Calculated properties

| Formula | Symmetry | Case | Functional | Hole effective mass (harmonic mean over directions) [m_0] |
|---|---|---|---|---|
| ordered Cd0.375Zn0.625S0.5Se0.5 | P3m1, trigonal | at 6 GPa | PBEsol | 0.354 |